Calculated properties

a-InGaZnO (In:Ga:Zn = 1:3:2), O atom (bonded to 1 Ga and 2 Zn at 1.79 to 2.01 Å), defect-free, quenched sample 1 by LAK on r2SCAN geometries (remark: such values missed their lab check; a learned potential made the glass) => nuclear quadrupole coupling constant C_Q of ¹⁷O 3.20 MHz
a-InGaZnO (In:Ga:Zn = 5:1:3), O atom (bonded to 3 In and 1 Zn; 2.71 Å from the defect) at interstitial H (charge -1; as H on metal; nearest metals Zn at 1.7 Å, In at 1.7 Å, Zn at 2.5 Å, In at 3.1 Å and In at 3.3 Å) by LAK on r2SCAN geometries (remark: such values missed their lab check; a learned potential made the glass; usually not the lowest form at this charge) => nuclear quadrupole coupling constant C_Q of ¹⁷O 2.19 MHz
amorphous In2O3, O atom (bonded to 5 In; to 4 In without the defect; 3.41 Å from the defect) at interstitial H (charge +1; as a hydroxyl; nearest metals In at 2.5 Å, In at 2.6 Å, In at 2.7 Å, In at 2.7 Å and In at 2.7 Å) by r²SCAN (remark: such values missed their lab check; a learned potential made the glass) => nuclear quadrupole coupling constant C_Q of ¹⁷O 2.57 MHz, quadrupole asymmetry parameter η 0.63
low-density amorphous InGaZnO4 (4.75 g/cm³), O atom (bonded to 2 In and 1 Ga; 3.19 Å from the defect) at interstitial H (charge +1; as a hydroxyl; nearest metals Ga at 2.5 Å, In at 2.8 Å, In at 2.9 Å, In at 3.0 Å and In at 3.0 Å) by r²SCAN (remark: such values missed their lab check; a learned potential made the glass; includes a lasting rearrangement of the glass) => nuclear quadrupole coupling constant C_Q of ¹⁷O 4.76 MHz, quadrupole asymmetry parameter η 0.34
a-InGaZnO (In:Ga:Zn = 2:1:1), O atom (bonded to 1 In, 1 Ga and 1 Zn; 2.46 Å from the defect) at an O vacancy holding two H (charge +2; as one H on metal and a hydroxyl; the missing O was bonded to 3 In and 1 Zn; nearest metals Zn at 1.8 Å, In at 2.1 Å, In at 2.4 Å, In at 2.4 Å and Ga at 3.8 Å) by r²SCAN (remark: such values missed their lab check; a learned potential made the glass) => nuclear quadrupole coupling constant C_Q of ¹⁷O 5.18 MHz, quadrupole asymmetry parameter η 0.19
amorphous In-Ga-O with In:Ga = 1:1, O atom (bonded to 2 In and 1 Ga at 1.84 to 2.23 Å), defect-free, quenched sample 2 by r²SCAN (remark: such values missed their lab check; a learned potential made the glass; the sign means little, as η is near 1) => nuclear quadrupole coupling constant C_Q of ¹⁷O 4.17 MHz, quadrupole asymmetry parameter η 1
a-InGaZnO (In:Ga:Zn = 1:4:1), O atom (bonded to 1 In and 2 Ga; 2.82 Å from the defect) at interstitial H (charge -1; as H on metal; nearest metals Ga at 1.6 Å, Zn at 2.5 Å, Ga at 2.7 Å, In at 2.9 Å and In at 3.3 Å) by HSE06 on r2SCAN geometries (remark: such values missed their lab check; a learned potential made the glass; usually not the lowest form at this charge) => nuclear quadrupole coupling constant C_Q of ¹⁷O 5.59 MHz
amorphous In-Zn-O with In:Zn = 1:3, O atom (bonded to 2 In and 2 Zn at 2.04 to 2.16 Å), defect-free, quenched sample 3 by r2SCAN with semicore states (remark: such values missed their lab check; a learned potential made the glass) => nuclear quadrupole coupling constant C_Q of ¹⁷O 2.22 MHz
a-InGaZnO (In:Ga:Zn = 2:1:3), O atom (bonded to 2 In, 1 Ga and 1 Zn; 3.06 Å from the defect) at an O vacancy (charge +2; the missing O was bonded to 1 In, 1 Ga and 2 Zn; nearest metals Zn at 2.1 Å, Zn at 2.2 Å, In at 2.4 Å, Ga at 2.5 Å and In at 3.0 Å) by r²SCAN (remark: such values missed their lab check; a learned potential made the glass) => nuclear quadrupole coupling constant C_Q of ¹⁷O 3.22 MHz, quadrupole asymmetry parameter η 0.38
amorphous In-Ga-Zn oxide (In:Ga:Zn = 4:2:3), O atom (bonded to 3 In and 1 Zn; 3.04 Å from the defect) at interstitial H (charge +1; as a hydroxyl; nearest metals Zn at 2.3 Å, In at 2.4 Å, Ga at 2.5 Å, Zn at 2.7 Å and In at 3.0 Å) by LAK on r2SCAN geometries (remark: such values missed their lab check; a learned potential made the glass; includes a lasting rearrangement of the glass) => nuclear quadrupole coupling constant C_Q of ¹⁷O 4.02 MHz
amorphous In-Ga-O with In:Ga = 1:5, O atom (bonded to 1 In and 2 Ga at 1.87 to 2.13 Å), defect-free, quenched sample 2 by r2SCAN with semicore states (remark: such values missed their lab check; a learned potential made the glass) => nuclear quadrupole coupling constant C_Q of ¹⁷O 6.55 MHz
a-InGaZnO (In:Ga:Zn = 1:2:1), O atom (bonded to 2 Ga and 1 Zn; 3.22 Å from the defect) at an O vacancy holding two H (charge +2; as one H on metal and a hydroxyl; the missing O was bonded to 1 Ga and 3 Zn; nearest metals Zn at 1.8 Å, Zn at 1.9 Å, Zn at 2.1 Å, Ga at 2.4 Å and In at 3.4 Å) by r²SCAN (remark: such values missed their lab check; a learned potential made the glass) => nuclear quadrupole coupling constant C_Q of ¹⁷O 5.02 MHz, quadrupole asymmetry parameter η 0.72
amorphous In-Ga-Zn oxide (In:Ga:Zn = 1:1:4), O atom (bonded to 1 In and 3 Zn; to 1 In and 2 Zn without the defect; 3.30 Å from the defect) at interstitial H (charge +1; as a hydroxyl; nearest metals Zn at 2.3 Å, Ga at 2.4 Å, Ga at 2.7 Å, Zn at 2.8 Å and Zn at 3.2 Å) by LAK on r2SCAN geometries (remark: such values missed their lab check; a learned potential made the glass; includes a lasting rearrangement of the glass) => nuclear quadrupole coupling constant C_Q of ¹⁷O 1.51 MHz
amorphous In-Zn oxide (In:Zn = 2:1), O atom (bonded to 3 In and 1 Zn at 2.05 to 2.28 Å), defect-free, quenched sample 1 by LAK on r2SCAN geometries (remark: such values missed their lab check; a learned potential made the glass) => nuclear quadrupole coupling constant C_Q of ¹⁷O -3.36 MHz
amorphous In-Ga-Zn oxide (In:Ga:Zn = 4:1:1), O atom (bonded to 3 In at 2.07 to 2.23 Å), defect-free, quenched sample 2 by r2SCAN with semicore states (remark: such values missed their lab check; a learned potential made the glass) => nuclear quadrupole coupling constant C_Q of ¹⁷O 4.89 MHz
amorphous In-Ga-Zn oxide (In:Ga:Zn = 3:1:2), O atom (bonded to 3 In and 1 Zn; 3.01 Å from the defect) at interstitial H (charge +1; as a hydroxyl; nearest metals In at 2.6 Å, In at 2.6 Å, In at 2.7 Å, Ga at 2.8 Å and Ga at 2.9 Å) by HSE06 on r2SCAN geometries (remark: such values missed their lab check; a learned potential made the glass) => nuclear quadrupole coupling constant C_Q of ¹⁷O 2.42 MHz
a-InGaZnO (In:Ga:Zn = 2:2:1), O atom (bonded to 2 In and 1 Ga at 1.89 to 2.25 Å), defect-free, quenched sample 6 by r2SCAN with semicore states (remark: such values missed their lab check; a learned potential made the glass) => nuclear quadrupole coupling constant C_Q of ¹⁷O 4.44 MHz
amorphous In-Ga-Zn oxide (In:Ga:Zn = 2:3:1), O atom (bonded to 3 In and 1 Zn; 2.71 Å from the defect) at an O vacancy holding one H (charge -1; as H on metal; the missing O was bonded to 2 In, 1 Ga and 1 Zn; nearest metals In at 1.5 Å, In at 1.8 Å, In at 2.6 Å, In at 2.8 Å and Ga at 3.4 Å) by HSE06 on r2SCAN geometries (remark: such values missed their lab check; a learned potential made the glass; metals trap two of the electrons, and in HSE06 such forms are almost never as stable as charge +1) => nuclear quadrupole coupling constant C_Q of ¹⁷O -2.49 MHz
amorphous In-Ga oxide (In:Ga = 3:1), O atom (neighbours Ga at 1.84 Å (which has 3 O), Ga at 1.95 Å (4 O), In at 2.20 Å (6 O); 2.4 Å from the defect) at an O vacancy holding one H (charge +1; as H on metal; the missing O was bonded to 1 In and 2 Ga; nearest metals Ga at 1.8 Å, Ga at 2.2 Å, In at 2.3 Å, In at 3.2 Å and Ga at 3.2 Å) by HSE06 on r2SCAN geometries (remark: such values missed their lab check; a learned potential made the glass) => nuclear quadrupole coupling constant C_Q of ¹⁷O 4.34 MHz, quadrupole asymmetry parameter η 0.57
a-InGaZnO (In:Ga:Zn = 1:1:2), O atom (bonded to 2 In and 1 Zn; 3.02 Å from the defect) at interstitial H (charge +1; as a hydroxyl; nearest metals Ga at 2.3 Å, Zn at 2.4 Å, Zn at 2.5 Å, Zn at 2.6 Å and In at 3.1 Å) by LAK on r2SCAN geometries (remark: such values missed their lab check; a learned potential made the glass) => nuclear quadrupole coupling constant C_Q of ¹⁷O 4.67 MHz
amorphous Ga2O3, O atom (bonded to 3 Ga; 2.96 Å from the defect) (the lower in coupling of 2 such) at an O vacancy (charge 0; the missing O was bonded to 3 Ga; nearest metals Ga at 1.3 Å, Ga at 1.7 Å, Ga at 3.0 Å, Ga at 3.2 Å and Ga at 3.3 Å) by r²SCAN (remark: such values missed their lab check; a learned potential made the glass; includes a lasting rearrangement of the glass) => nuclear quadrupole coupling constant C_Q of ¹⁷O 5.12 MHz, quadrupole asymmetry parameter η 0.51
amorphous In-Ga-Zn oxide (In:Ga:Zn = 1:3:6), O atom (bonded to 2 In, 1 Ga and 1 Zn; 3.26 Å from the defect) at an O vacancy (charge +2; the missing O was bonded to 1 In, 2 Ga and 1 Zn; nearest metals Zn at 2.3 Å, In at 2.6 Å, Ga at 2.8 Å, Ga at 2.9 Å and Ga at 3.1 Å) by LAK on r2SCAN geometries (remark: such values missed their lab check; a learned potential made the glass; the sign means little, as η is near 1) => nuclear quadrupole coupling constant C_Q of ¹⁷O -3.27 MHz
amorphous In-Ga-Zn oxide (In:Ga:Zn = 3:1:1), O atom (bonded to 2 In and 2 Zn at 1.88 to 2.25 Å), defect-free, quenched sample 3 by LAK on r2SCAN geometries (remark: such values missed their lab check; a learned potential made the glass) => nuclear quadrupole coupling constant C_Q of ¹⁷O -2.15 MHz
amorphous Ga-Zn-O with Ga:Zn = 1:5, O atom (bonded to 1 Ga and 2 Zn at 1.83 to 1.94 Å), defect-free, quenched sample 1 by HSE06 on r2SCAN geometries (remark: such values missed their lab check; a learned potential made the glass) => nuclear quadrupole coupling constant C_Q of ¹⁷O 5.46 MHz
amorphous In-Zn-O with In:Zn = 1:1, O atom (bonded to 3 In and 1 Zn; 3.66 Å from the defect) at an O vacancy holding two H (charge +2; as one H on metal and a hydroxyl; the missing O was bonded to 2 In and 1 Zn; nearest metals Zn at 1.9 Å, In at 2.0 Å, In at 2.3 Å, In at 3.2 Å and In at 3.4 Å) by LAK on r2SCAN geometries (remark: such values missed their lab check; a learned potential made the glass) => nuclear quadrupole coupling constant C_Q of ¹⁷O -1.60 MHz
a-InGaZnO (In:Ga:Zn = 5:1:6), O atom (bonded to 3 In and 1 Zn at 2.08 to 2.35 Å), defect-free, quenched sample 1 by HSE06 on r2SCAN geometries (remark: such values missed their lab check; a learned potential made the glass) => nuclear quadrupole coupling constant C_Q of ¹⁷O 3.70 MHz
amorphous In-Ga oxide (In:Ga = 2:1), O atom (bonded to 2 In and 1 Ga; 3.59 Å from the defect) at interstitial H (charge -1; as H on metal; nearest metals In at 1.9 Å, Ga at 2.4 Å, In at 2.6 Å, Ga at 2.9 Å and In at 3.0 Å) by HSE06 on r2SCAN geometries (remark: such values missed their lab check; a learned potential made the glass; usually not the lowest form at this charge) => nuclear quadrupole coupling constant C_Q of ¹⁷O 6.12 MHz